Simulation summary

GGA-PBEsol gives Pt3IrSi4 in Cm a volume of 15 Å³/atom.
GGA-PBE predicts that Nb2WO8 in Cmmm has a volume of 12 Å³/atom.
rigid-ion Morse (force field) predicts that MgZn5O6 in P-4m2 has a volume of 14 Å³/atom.
SevenNet-l3i5 (machine-learned potential) gives Sn3Si5 in P-43m a volume of 26 Å³/atom.
GGA-PBEsol predicts that WMo in Cmmm has a volume of 16 Å³/atom.
GGA-PBE predicts that MgCoTi2O6 in R3 has a volume of 10 Å³/atom.
SCAN predicts that Al2PAs in P3m1 has a volume of 22 Å³/atom.
GGA-PBE gives PtCu in P-6m2 a volume of 14 Å³/atom.